DFT results

The Pd_{i} defect in fluorite calcium fluoride was studied in DD-RSH-CAM (remark: a lower state may be missing; this method missed its lab check on levels), where its emission FWHM at 300 K for electron capture in charge state +2 equals 0.95 eV.

Within DFT-HSE06, the Pt_{Pb} defect in tetragonal lead titanate (P4mm, No. 99) is found to have an emission FWHM at 300 K for electron capture in charge state +1 of 0.66 eV.

Within DFT-HSE06, the Pd_{Zr} defect in ZrSiO4 (zirconium silicate) (I4_1/amd, No. 141) is found to have an emission FWHM at 300 K for electron capture in charge state -1 of 0.81 eV.

Interstitial Pt in wurtzite BeO (P63mc) was studied in DFT-HSE06 (remark: a lower state may be missing; this method missed its lab check on levels), where its emission FWHM at 300 K for electron capture in charge state +1 equals 0.83 eV.

The Ir_{Al} defect in ordered Ga0.25Al0.75P (P-43m, No. 215) (atomically ordered alloy) was studied in DD-RSH-CAM, where its emission FWHM at 300 K for electron capture in charge state +1 equals 0.25 eV.

The Co_{i} defect in ordered Hf0.5Zr0.5O2 (Cmmm, No. 65) was studied in DD-RSH-CAM (remark: a lower state may be missing; this method missed its lab check on levels), where its emission FWHM at 300 K for electron capture in charge state +3 equals 0.76 eV.

Within DFT-HSE06, the W_{i} defect in Al7BN8 (Cm, No. 8) (atomically ordered alloy) (remark: a lower state may be missing; this method missed its lab check on levels) is found to have an emission FWHM at 300 K for electron capture in charge state +1 of 0.67 eV.

The Sc_{Mg} defect in ordered Mg0.75Cd0.25Te (P-43m, No. 215) (atomically ordered alloy) was studied in DD-RSH-CAM (remark: this method missed its lab check on levels), where its emission bandwidth at 300 K for hole capture by a center of charge 0 equals 0.31 eV.

The Pt_{i} defect in ordered Sc0.125Al0.875N (Cm, No. 8) (atomically ordered alloy) was studied in DD-RSH-CAM (remark: a lower state may be missing; not converged with the cell's size; this method missed its lab check on levels), where its emission FWHM at 300 K for electron capture in charge state +1 equals 0.64 eV.

A Cu atom occupying a Dy lattice site in bixbyite Dy2O3 (on the 8a site with 6 O neighbours at a mean 2.28 Å) was studied in DFT-HSE06 (remark: this method missed its lab check on levels), where its emission bandwidth at 300 K for hole capture by a center of charge -2 equals 0.78 eV.

Interstitial Ru in cubic Sc2O3 (Ia-3) was studied in DFT-HSE06 (remark: a lower state may be missing; this method missed its lab check on levels), where its emission bandwidth at 300 K for hole capture by a center of charge +1 equals 0.78 eV.

The Pt_{Ba} defect in rhombohedral barium titanate was studied in DD-RSH-CAM, where its emission FWHM at 300 K for electron capture in charge state +1 equals 0.73 eV.

Within DD-RSH-CAM, vanadium on the Al site in CuAu-I Ga0.5Al0.5As (atomically ordered alloy) (remark: this method missed its lab check on levels) is found to have an emission bandwidth at 300 K for hole capture by a center of charge -1 of 0.27 eV.